A Si dangling bond (backed by three Si, a centre of the Pb family) near the interface of model 3 of the SiO2/Si(001) interface (0.9 Å into the Si from interface 1, total charge 0, reaction: Si-H + H2O → Si-OH + H2) was studied in HSE06 + transition-state theory with a kT/h prefactor (remark: one path at one site in one model; not checked against measurements), where its log10(k_reverse [s⁻¹]) at 125 °C, incl. ZPE equals -9.1 and its log10(k_reverse [s⁻¹]) at 400 °C, incl. ZPE equals 0.1.
a Ge dangling bond with two Ge and one Si back-bond near the SiO2/Si0.25Ge0.75(001) interface, the Si0.25Ge0.75 relaxed (0.5 Å into the Si0.25Ge0.75 from interface 2, total charge 0, reaction: Ge• + H2O → Ge-OH + H) was studied in r²SCAN + transition-state theory with a kT/h prefactor (remark: one path at one site in one model; the bonds that change differ from those named; the released atom ends up bonded, not free; may include a change elsewhere in the stack; not checked against measurements), where its log10(k_reverse [s⁻¹]) at 125 °C, incl. ZPE equals 4.1.
an O vacancy near the o-Hf0.5Zr0.5O2(100)/a-Al2O3 interface (1.3 Å into the amorphous Al2O3 from interface 1, total charge 0, reaction: the O vacancy + H2 → 2 H on its cations) was studied in RPBE + transition-state theory with a kT/h prefactor (remark: one path at one site in one model; the H2 is bound to the site; not checked against measurements), where its log10(k_reverse [s⁻¹]) at 125 °C, incl. ZPE equals -13.0 and its log10(k_reverse [s⁻¹]) at 400 °C, incl. ZPE equals -2.2.
an O-vacancy center near the interface of a nitrided SiO2 gate dielectric on polar-oriented 4H-SiC (0.6 Å into the amorphous SiO2 from interface 2, the C face, (000-1), of 4H-SiC against nitrided SiO2, total charge 0, reaction: Si-C + H2 → Si-H + H-C) was studied in RPBE + transition-state theory with a kT/h prefactor (remark: one path at one site in one model; may include a change elsewhere in the stack; not checked against measurements), where its log10(k_reverse [s⁻¹]) at 125 °C, incl. ZPE equals -13.6 and its log10(k_reverse [s⁻¹]) at 400 °C, incl. ZPE equals -2.5.
Within HSE06 + transition-state theory with a kT/h prefactor, threefold-coordinated Si with three N neighbours and one dangling bond, near the interface of SiO2 on Si3N4 (2.0 Å into the amorphous Si3N4 from interface 1, total charge +1, reaction: Si-H → bare Si + H on a nearby anion) (remark: one path at one site in one model; may include a change elsewhere in the stack; not checked against measurements) is found to have a log10(k_reverse [s⁻¹]) at 125 °C, incl. ZPE of 5.7 and a log10(k_reverse [s⁻¹]) at 400 °C, incl. ZPE of 8.9.
the •Si≡O3 defect near the interface of SiO2 on Si-strained Si0.5Ge0.5(001) (3.6 Å into the amorphous SiO2 from interface 2, total charge 0, reaction: Si-H + H2O → Si-OH + H2) was studied in HSE06 + transition-state theory with a kT/h prefactor (remark: one path at one site in one model; an end point may not be fully relaxed; the products have a lower arrangement; not checked against measurements), where its log10(k_reverse [s⁻¹]) at 125 °C, incl. ZPE equals -11.7 and its log10(k_reverse [s⁻¹]) at 400 °C, incl. ZPE equals -1.4.
a Si dangling orbital (•Si≡Ge2O) in the near-interface region of HfO2/SiO2 on (001)-oriented Si0.75Ge0.25 strained to the Si lattice (0.4 Å into the Si0.75Ge0.25 from interface 4, the lower (001) face of Si0.75Ge0.25 against SiO2, total charge 0, reaction: Si-H + H2S → Si-SH + H2) was studied in RPBE + transition-state theory with a kT/h prefactor (remark: one path at one site in one model; the products have a lower arrangement; not checked against measurements), where its log10(k_reverse [s⁻¹]) at 125 °C, incl. ZPE equals -0.2 and its log10(k_reverse [s⁻¹]) at 400 °C, incl. ZPE equals 5.4.